Simulation summary

Within transition-state theory on r2SCAN+rVV10, HfCl4 adsorbed on a full inhibitor layer of pinacolborane (bound by HBpin + H* → BC6H12O2* + H2; 3.3 per nm²), less one molecule per cell, on a-HfO2 with an OH site density of 6.7 sites/nm² (simulation cell cross-section 1.19 nm²) (remark: not checked against measurements; it binds more strongly between the inhibitors; one patch of a glass that a learned potential made; with estimated vibrations) is found to have an Arrhenius activation energy Ea,des for desorption of the intact molecule, T = 250 °C of 0.47 eV, a log10 of the prefactor of molecular desorption in s⁻¹ at 250 °C of 16.5, a log10 of the molecular desorption rate constant in s⁻¹ at 150 °C of 10.8, a log10 of the molecular desorption rate constant in s⁻¹ at 250 °C of 11.9 and a log10 of the molecular desorption rate constant in s⁻¹ at 350 °C of 12.6. Within transition-state theory on optB88-vdW//r2SCAN+rVV10, HfCl4 adsorbed on a full inhibitor layer of (dimethylamino)dimethyl(3,3,3-trifluoropropyl)silane (bound by SiMe2(C2H4CF3)(NMe2) + H* → SiC5H10F3* + C2H7N; 2.1 per nm²) on a-SiO2 with an OH site density of 4.1 sites/nm² (simulation cell cross-section 1.45 nm²) (remark: not checked against measurements; one patch of a glass that a learned potential made; the slab has a lower form; with estimated vibrations) is found to have an Arrhenius activation energy Ea,des for desorption of the intact molecule, T = 250 °C of 0.73 eV, a log10 of the molecular desorption rate constant in s⁻¹ at 150 °C of 8.6, a log10 of the molecular desorption rate constant in s⁻¹ at 250 °C of 10.3 and a log10 of the molecular desorption rate constant in s⁻¹ at 350 °C of 11.4.